We ran r2SCAN meta-GGA on the (121) Zn2SnSiSb4 surface (I-4) and found that its γ_surf is 0.58 J/m².
We ran r2SCAN meta-GGA on the (001) MgCuAs surface (I-4c2) and found that its γ_surf is 0.73 J/m².
When the (20-1) Cu2Al2Te3Se surface (C2) is calculated with r²SCAN+rVV10, the γ_surf is 0.58 J/m².
When the (211) NbMo surface (Pm-3m) is calculated with r2SCAN meta-GGA, the γ_surf is 3.01 J/m².
We ran r2SCAN meta-GGA on the (010) surface of Bi4Ti3O12 (Aea2) and found that its γ_surf is 1.04 J/m².
When the (100) Ca2BiMnSe4 surface (P4/mmm) is calculated with r²SCAN+rVV10, the γ_surf is 0.43 J/m².
When the (001) LiTi3O4 surface (C2/m) is calculated with r2SCAN meta-GGA, the γ_surf is 1.14 J/m².
When the (001) K2NaAgAl4S8 surface (P2_1/c) is calculated with r²SCAN+rVV10 (remark: perhaps lowered by a distortion), the γ_surf is 0.69 J/m².